DFT results

DFT-r2SCAN gives a sheet of Bi1 Ge1 S4 Sb1 (uniaxial ΔL/L_0 = +4% along the in-plane direction orthogonal to a shortest lattice vector) (remark: doubtful) an electron affinity χ of 6.33 eV.